Calculated properties

LAK on r²SCAN geometries run on amorphous InGaZnO4, In atom (bonded to 6 O; 3.94 Å from the defect) at interstitial H (charge -1; as H on metal; nearest metals Zn at 1.7 Å, In at 1.9 Å, Zn at 2.4 Å, In at 3.1 Å and Ga at 3.5 Å) (remark: such values missed their lab check, which had only other elements; a learned potential made the glass; usually not the lowest form at this charge) finished: C_Q (e²qQ/h) of ¹¹⁵In = -151 MHz